Simulation summary

Q: What does LDA give for the neutral selenium vacancy (V<sub>Se</sub>) in Ga<sub>2</sub>ZnS<sub>2</sub>Se<sub>2</sub> (Cmm2) (supercell of 28 atoms)?
A: The mean outward shift of the defect site's first shell of neighbours is -0.126 Å and the largest shift of a host atom is 0.541 Å.

Task: estimate the LDA result for the (010) surface plane of PdS<sub>2</sub> (palladium disulfide) (Pbca) (8.4 Å thick layer).
Answer: surface energy 0.81 J/m²

Task: estimate the HSE result for a sheet of SiAs.
Answer: electron affinity 3.46 eV

Q: What does GGA-PBE give for the (010) ordered Sn<sub>0.5</sub>Ge<sub>0.5</sub>O<sub>2</sub> surface (P2<sub>1</sub>/c) (7.0 Å thick layer)?
A: The mean distance to the nearest neighbour is 1.905 Å, the distance between the film's outermost nuclei is 6.741 Å and the shortest distance between two atoms is 1.822 Å.

Q: What does LAK give for the (001) surface plane of scandium aluminum nitride Sc<sub>2</sub>AlN<sub>3</sub> (Immm) (4.6 Å thick layer) (remark: doubtful: it includes the strain energy of another functional's geometry)?
A: The surface energy is 3.17 J/m².

Task: estimate the GGA-PBEsol result for the (10-10) surface plane of SiC (silicon carbide) (P6<sub>3</sub>/mmc) (4.9 Å thick layer) (remark: doubtful: the gap is so narrow that the bands may be crossed or inverted).
Answer: computed smallest direct gap 0.466 eV
Measurements on bulk SiC (3C, F-43m) find a smallest direct gap of 6.0 eV (298 K).

Task: estimate the HSE03 result for a neutral Ge-on-Si antisite (site 1 of 2) in Sn2GeSi3N8 (C2) (28-atom cell).
Answer: computed widest gap near the Fermi level 2.771 eV and computed gap between filled and empty levels 2.771 eV

Task: estimate the LDA result for the (10-10) surface of ZnGeN2 (R-3m) (5.1 Å film).
Answer: work function 5.50 eV